DFT results

Task: estimate the r2SCAN meta-GGA result for the complex formed by an aluminum-on-silicon substitution and a magnesium-on-silicon substitution in quartz (silicon(IV) oxide) in P3<sub>2</sub>21 (charge -1, C1 symmetry, atom: the defect's O, with 1 O, 1 Si and 1 Mg as neighbours).
Answer: largest eigenvalue of the on-site force-constant matrix (all other atoms held fixed) 34.6 eV/Å², on-site IFC (intermediate axis, other atoms fixed) 17.5 eV/Å² and minimum principal value of the onsite force-constant tensor Φ<sub>ii</sub> (all other atoms clamped) 4.80 eV/Å²